Simulation summary

compound & case & functional & remark & log D (base 10, D in cm²/s) at 100 °C with E$_{F}$ pinned at the CBM and trapping in the -1 charge state & log D (base 10, D in cm²/s) at 200 °C with E$_{F}$ pinned at the CBM and trapping in the -1 charge state & log D (base 10, D in cm²/s) at 300 °C with E$_{F}$ pinned at the CBM and trapping in the -1 charge state & log D (base 10, D in cm²/s) at 400 °C with E$_{F}$ pinned at the CBM and trapping in the -1 charge state \\
\hline
H interstitial in amorphous InGaZnO$_{4}$ & independent structural model 5 with 168 atoms & HISS + transition-state theory with r²SCAN prefactors & a learned potential made the glass; the activation energy is too high, to judge by measurements; the highest saddle's energy is only estimated & -21.7 & -17.6 & -14.9 & -12.9 \\